First-principles data

Compound & Case & Method & Remark & Result \\
\hline
a-SiO2 with 4.1 OH/nm² & etch step (*O)SiF3 + HCl(g) → *OH + SiClF3(g) (HCl breaking the last Si-O back bond; once the site has reacted with 1 HF), bonded neighbors of one Si in the initial state: F (1.56 Å), F (1.57 Å), F (1.57 Å), O (1.59 Å), lateral cell area 1.45 nm² & r2SCAN+rVV10 & this method missed its lab check on barriers; one patch of a glass that a learned potential made; one site of one small amorphous model; the surface is metastable, as it has a lower form & intrinsic activation energy (relative to the adsorbed reactant) 1.28 eV; energy of the TS referenced to the separated reactants 0.93 eV; Ea,rev (from the adsorbed products) 0.89 eV \\
vitreous Si3N4 & reaction Si-N + H2 → Si-H + H-N of one molecule with one Si-N bond, for the bond that gave the lowest TS in the search & r2SCAN+rVV10 & barely checked against measurements; a learned potential made the glass; probably about 0.2 eV too low, to judge by coupled cluster on molecules & activation barrier ΔE‡ referenced to the molecule's most stable precursor state at the bond 0.65 eV \\
H-covered Si(001)-2×1, calculated in a cell of four dimers & reaction H* + H* → H2(g) (recombinative desorption) at neighbouring atoms of two dimers in one row (Si-H and Si-H), lateral cell area of 1.18 nm² & HSE06-D3(BJ)//r2SCAN+rVV10 & r2SCAN+rVV10 missed its lab check on barriers & activation barrier 2.32 eV; activation energy of the reverse reaction starting from the adsorbed products 0.06 eV; overall reaction barrier, maximum energy rise from any state to a subsequent state, including product desorption 2.33 eV \\